Computed values

HSE06@PBE gives Al2Li2SiGe3O12 [P1, no. 1] a computed Eg^dir of 5.580 eV.

GGA-PBE predicts that TaNaS3 [R3c, no. 161] has a computed Eg^dir of 1.047 eV.

HSE06 hybrid DFT gives Ge2As2STe4 [R3m] (-1% biaxial strain in the (0001) plane) a computed Eg^dir of 0.656 eV.

HSE06@PBE predicts that PbCdSe2 [P-4m2, no. 115] has a computed Eg^dir of 1.615 eV.

r2SCAN meta-GGA predicts that Zr3GeO8 [Amm2, no. 38] has a computed Eg^dir of 3.080 eV.

WC predicts that NaScF4 [R-3m, no. 166] has a computed Eg^dir of 6.138 eV.

LDA+SOC gives SrK2H2I2 [P4/mmm, no. 123] (P = 4 GPa) a computed Eg^dir of 2.434 eV.

GGA-PBE gives ordered Sn0.125Si0.875 [Pm, no. 6] a computed Eg^dir of 0.240 eV.